rhombohedral WS₂
functional: HSE06+D3
mean electron effective mass: 0.53 electron masses